At the GGA-PBEsol level, Ca3PIBr2 (P4/mmm) shows a compression modulus of 38 GPa.

According to GGA-PBEsol, Y3In3ZrTe8 (R-3m) has a mean atomic volume of 33 Å³ per atom.

Experimentally, K2CdSnS4 (monoclinic) at ambient pressure has a band gap of 2.2 eV. At the mBEEF level, K2CdSnS4 (I-4) (at 2 GPa) shows a calculated bandgap energy of 2.6 eV.

At the r2SCAN meta-GGA level, ordered Mg0.2Cd0.4Hg0.4Se (I-4m2) (under uniaxial strain of -3.6% in the [110] direction) shows a mean atomic volume of 28 Å³ per atom.

At the mBEEF level, NaBa4CuC2O10 (I-42m) (at 12 GPa) shows a calculated bandgap energy of 1.7 eV.

According to TM, VZn3 (Cmcm) (remark: doubtful: it includes the strain energy of another functional's geometry) has an energy relative to the Pm-3m phase of 117.6 meV per atom.

According to PET-OMAD-S+D3(BJ) (machine-learned potential), LiTiPdGa (F-43m) has a modulus of rigidity (Hill average) of 58.25 GPa, an isotropic Young's modulus in the Voigt–Reuss–Hill (VRH) scheme of 152.8 GPa, a C11 of 166.6 GPa, a C12 of 119.6 GPa, a C44 of 105.2 GPa and a ν_H of 0.312.

According to DFT-LDA, Sc2PBi (P6_3/mmc) (pressurized to 1 GPa) has a DOS within ~0.2 eV of E_F of 0.538 states/eV per atom.